Calculated properties

Cu2O(100) with bridging OH at an areal density of 5.6/nm², standing in for copper's native oxide, reaction HfCl4 → HfCl3* + Cl* at a full inhibitor layer of 3-hexyne (bound by hexyne + H* → C6H11*; 2.8 per nm²), 1.43 nm² cell, gas at 10 Pa
functional: transition-state theory on rev-vdW-DF2//r²SCAN+rVV10
remark: not checked against measurements; from a constrained structure, not a true saddle; in the adsorbed product the ligand only bridges to the surface; no saddle was found; the product can fall back, so it assumes a further step that takes 1 s; with estimated vibrations
log10 of the net rate per site in s⁻¹, ignoring competing reactions (150 °C): -0.5
log10 of the net rate per site in s⁻¹, ignoring competing reactions (250 °C): -2.8
log10 of the net rate per site in s⁻¹, ignoring competing reactions (350 °C): -4.3

a-Al2O3 (F coverage: 7.2 nm⁻²), reaction F* + Hf(NEtMe)4 → NEtMe* + HfF(NEtMe)3 (Hf(NEtMe)4 = tetrakis(ethylmethylamido)hafnium), 2.22 nm² cell, gas at 10 Pa
functional: transition-state theory on optB88-vdW//r²SCAN+rVV10
remark: r2SCAN+rVV10 missed its lab check on sticking probabilities; a lower path may exist; includes a rearrangement of the surface; one patch of a glass that a learned potential made; the saddle may be that of another motion; the slab has a lower form; with estimated vibrations
log10 of the net rate per site in s⁻¹, ignoring competing reactions (150 °C): -18.5
log10 of the net rate per site in s⁻¹, ignoring competing reactions (250 °C): -12.6
log10 of the net rate per site in s⁻¹, ignoring competing reactions (350 °C): -8.5
log10 of the net rate per site in s⁻¹, ignoring competing reactions (450 °C): -5.9

clean TiN(100), reaction MoCl5 → MoCl4* + Cl* at a full inhibitor layer of acetone (bound by acetone → C3H5O* + ½ H2; 3.4 per nm²), less one molecule per cell,, 1.78 nm² cell, gas at 10 Pa
functional: transition-state theory on optB88-vdW//r²SCAN+rVV10
remark: not checked against measurements; from a constrained structure, not a true saddle; the product can fall back, so it assumes a further step that takes 1 s; with estimated vibrations
log10 of the net rate per site in s⁻¹, ignoring competing reactions (250 °C): -6.6
log10 of the net rate per site in s⁻¹, ignoring competing reactions (400 °C): -5.0
log10 of the net rate per site in s⁻¹, ignoring competing reactions (550 °C): -4.0

hydroxylated monoclinic ZrO2(-111), with 4.5 bridging OH per nm², reaction O-H* + Zr(NMe2)4 → O-Zr(NMe2)3* + HNMe2 (Zr(NMe2)4 = tetrakis(dimethylamido)zirconium) at a full inhibitor layer of butanethiol (bound by BuSH + OH* → C4H9S* + H2O; 3.0 per nm²), less one molecule per cell,, 1.33 nm² cell, gas at 10 Pa
functional: transition-state theory on rev-vdW-DF2//r²SCAN+rVV10
remark: not checked against measurements; an unconfirmed saddle; other bonds change too; with estimated vibrations
log10 of the net rate per site in s⁻¹, ignoring competing reactions (150 °C): 0.0
log10 of the net rate per site in s⁻¹, ignoring competing reactions (250 °C): -1.6
log10 of the net rate per site in s⁻¹, ignoring competing reactions (350 °C): -2.6

bare CoSi2(111) slab with a Si-Co-Si top trilayer, reaction MoO2Cl2 → MoO2Cl* + Cl* at a full inhibitor layer of (dimethylamino)trimethylsilane (bound by SiMe3(NMe2) → SiC5H14N* + H*; 2.7 per nm²), 1.10 nm² cell, gas at 10 Pa
functional: transition-state theory on rev-vdW-DF2//r²SCAN+rVV10
remark: not checked against measurements; from a constrained structure, not a true saddle; the inhibitors move aside, over an unknown barrier; the product can fall back, so it assumes a further step that takes 1 s; the top may be a constrained point on the way into the layer; with estimated vibrations
log10 of the net rate per site in s⁻¹, ignoring competing reactions (250 °C): -4.6
log10 of the net rate per site in s⁻¹, ignoring competing reactions (400 °C): -6.2
log10 of the net rate per site in s⁻¹, ignoring competing reactions (550 °C): -7.7

clean (111) surface of copper, reaction [C6H5S]* + Ru(tmm)(CO)3 → [C6H5S]Ru(tmm)(CO)2* + CO (Ru(tmm)(CO)3 = tricarbonyl(trimethylenemethane)ruthenium) at a full inhibitor layer of benzenethiol (bound by PhSH → C6H5S* + ½ H2; 5.4 per nm²), less one molecule per cell,, 1.48 nm² cell, gas at 10 Pa
functional: transition-state theory on rev-vdW-DF2//r²SCAN+rVV10
remark: not checked against measurements; a lower path may exist; from a constrained structure, not a true saddle; the final products' energy is unknown; with estimated vibrations
log10 of the net rate per site in s⁻¹, ignoring competing reactions (150 °C): -53.9
log10 of the net rate per site in s⁻¹, ignoring competing reactions (250 °C): -43.8
log10 of the net rate per site in s⁻¹, ignoring competing reactions (350 °C): -36.9

amorphous WO3 with 4.1 OH per nm² (a model of tungsten's native oxide), carrying the product of O-H* + Mo(NMe2)4 → O-Mo(NMe2)3* + HNMe2, reaction Mo(NMe2)3* + H2 → MoH(NMe2)2* + HNMe2, 1.46 nm² cell, gas at 10 Pa
functional: transition-state theory on r²SCAN+rVV10
remark: not checked against measurements; one patch of a glass that a learned potential made; the precursor's own reaction is doubtful
log10 of the net rate per site in s⁻¹, ignoring competing reactions (150 °C): -8.3
log10 of the net rate per site in s⁻¹, ignoring competing reactions (250 °C): -6.3
log10 of the net rate per site in s⁻¹, ignoring competing reactions (350 °C): -4.9
log10 of the net rate per site in s⁻¹, ignoring competing reactions (450 °C): -3.9

Co native oxide surface model: wurtzite CoO(0001), 5.7 OH/nm², all bridging, reaction MoO2Cl2 → MoO2Cl2* (between the inhibitors) at a full inhibitor layer of 3-hexyne (bound by hexyne + H* → C6H11*; 2.8 per nm²), less one molecule per cell,, 1.40 nm² cell, gas at 10 Pa
functional: transition-state theory on optB88-vdW//r²SCAN+rVV10
remark: not checked against measurements; a lower path may exist; a surface atom is drawn up, over an unknown barrier; from a constrained structure, not a true saddle; the reference layer relaxed to a lower form; the top may be a constrained point on the way into the layer; this method nearly closes the oxide's gap; with estimated vibrations
log10 of the net rate per site in s⁻¹, ignoring competing reactions (250 °C): -5.6
log10 of the net rate per site in s⁻¹, ignoring competing reactions (400 °C): -1.4
log10 of the net rate per site in s⁻¹, ignoring competing reactions (550 °C): -1.0